Simulation summary

compound  symmetry  system  method  result
TiAl3  I4/mmm  helium trapped by the titanium vacancy, He coordinated by 12 Al  r²SCAN  shortest He-Al interatomic distance 2.63 angstrom; off-centre distance of helium from the closest ideal titanium site (vacated) 0.00 angstrom
NbAl3  I4/mmm  helium trapped by the niobium vacancy, He coordinated by 12 Al  r²SCAN  shortest He-Al interatomic distance 2.64 angstrom; off-centre distance of helium from the closest ideal niobium site (vacated) 0.00 angstrom